Calculated properties

Within HSE06 on r²SCAN geometries, an O atom (bonded to 2 In, 1 Ga and 1 Zn; 2.74 Å from the defect) at an O vacancy (charge +2; the missing O was bonded to 1 In, 1 Ga and 1 Zn; nearest metals In at 2.2 Å, Zn at 2.7 Å, Ga at 2.8 Å, Zn at 3.0 Å and Zn at 3.2 Å) in low-density amorphous InGaZnO₄ (5.24 g/cm³) (remark: such values missed their lab check; a learned potential made the glass) is found to have a ¹⁷O quadrupolar coupling constant C_Q of 3.54 MHz.